crystal & space group & system & functional & remark & result & observed \\
\hline
BeLa$_{3}$PS$_{4}$ & No. 215 & biaxially strained by +3.6% in the (111) plane & PBEsol & - & calculated band gap 1.48 eV & - \\
HgZn$_{3}$Se$_{2}$Te$_{2}$ & No. 25 & (001) plane strained biaxially by +1%, remaining dimensions unchanged & HSE06@PBE & - & calculated band gap 1.04 eV & - \\
LiIrAu & No. 74 & -3.6% axial strain in the [100] direction & PBEsol & - & lattice constant a 4.699 Å; lattice constant c 7.918 Å; density 12.95 g/cm³; mean distance to the nearest neighbour 2.631 Å; shortest distance from Ir to its first shell of neighbours 2.349 Å; longest distance from Ir to its first shell of neighbours 2.676 Å & - \\
PdNi$_{3}$ & No. 47 & - & PET-OMat-S (machine-learned potential) & - & formation energy 0.03 eV/atom & - \\
CdZn5S6 & R3m & +2% uniaxial strain along [0001], other dimensions held & Stillinger-Weber (force field) & - & energy relative to the unstrained cell 2.769 meV/atom; uniaxial stress, positive in tension 2.029 GPa & - \\
fcc metallic silver & - & - & PET-OMAD-S (machine-learned potential) & - & shear modulus (Hill average) 40.63 GPa; Young's modulus (Hill average) 108.8 GPa; elastic constant C11 148.2 GPa; elastic constant C12 94.61 GPa; elastic constant C44 53.71 GPa; Poisson's ratio (Hill average) 0.339 & shear modulus 30.3 GPa (293 K, isotropic aggregate), Young's modulus 75.8 GPa (fcc), C11 122.2 GPa (single crystal), C12 93.7 GPa (single crystal, 300 K, adiabatic), C44 46.12 GPa (single crystal, 293 K, adiabatic), Poisson's ratio 0.37 (fcc) \\
TiMoN$_{2}$ & No. 187 & under an applied pressure of 4 GPa & r2SCAN & - & mean Fermi velocity 2.466 10⁵ m/s & - \\
GeZnO$_{2}$ & No. 115 & - & revTPSS & doubtful: it includes the strain energy of another functional's geometry & formation energy -0.94 eV/atom & - \\
DyLaRu$_{6}$C$_{4}$ & No. 191 & biaxially strained by +2.4% in the (11-20) plane & PBE & doubtful & energy relative to the unstrained cell 19.73 meV/atom & - \\
RuCoNi2 & P-6m2 & - & LDA & - & density of states within about 0.2 eV of the Fermi level 1.378 states/eV per atom; mean Fermi velocity 2.519 10⁵ m/s; spin polarisation near the Fermi level -35.93 %; largest spin moment on one atom 1.765 μB & - \\
Pt$_{6}$STe$_{5}$ & No. 8 & - & PBE & - & density of states within about 0.4 eV of the Fermi level 0.468 states/eV per atom & - \\
W$_{4}$As$_{3}$Te$_{2}$I$_{3}$ & No. 6 & - & PBE+D3(BJ) & - & calculated band gap 0.00 eV & - \\
ferroelectric orthorhombic hafnium(IV) oxide & - & biaxially strained by -0.75% in the (001) plane & PET-OMAD-S (machine-learned potential) & - & energy relative to the unstrained cell 1.846 meV/atom; mean in-plane stress, positive in tension -3.642 GPa & - \\
HgCd2S2Se & P3m1 & -0.8% biaxial strain in the (0001) plane & LAK & - & volume 28.0 Å³/atom & - \\
Na$_{2}$NiTiO$_{4}$ & No. 10 & - & HSE06 & - & largest spin moment on one atom 1.694 μB & - \\
Ge$_{8}$SiC & No. 44 & - & GFN1-xTB (tight binding) & - & volume 21.6 Å³/atom & - \\